First-principles data

HCOOH* → HCOO* + H* on Ru(10-15) precovered with 5.9 C2H5/nm² (surface cell area 1.35 nm²) was studied in rev-vdW-DF2 (remark: this method missed its lab check on clean surfaces' barriers; the layer rearranges into a higher form than its reference, and a lower one may exist; the layer has a lower arrangement that the search missed; the search may have missed a lower arrangement of the layer), where its reaction barrier measured from the adsorbed reactant equals 0.23 eV.
the reaction Ir(CH2CHCH2)(CO)3* → Ir(CH2CHCH)(CO)3* + H* on Ir(111) precovered with 5.6 CO per nm² (1.61 nm² cell) was studied in r2SCAN+rVV10//rev-vdW-DF2 (remark: the same calculation in rev-vdW-DF2 missed its lab check on clean surfaces' barriers; a bond is so stretched that an adsorbate may be little more than its pieces; a ligand is bound by another atom than usual; an adsorbed state may be short-lived; the barrier may be far too high, as the path may not begin at the reactant's lowest pose), where its reaction barrier measured from the adsorbed reactant equals 0.80 eV.
the reaction CH3CH2OH* → CH3CHOH* + H* on Mo(110) precovered with 2.3 (Cp) per nm² (1.75 nm² cell) was studied in optB88-vdW//rev-vdW-DF2 (remark: the same calculation in rev-vdW-DF2 missed its lab check on clean surfaces' barriers), where its reaction barrier measured from the adsorbed reactant equals 0.94 eV and its reverse activation energy relative to the separately adsorbed products equals 1.28 eV.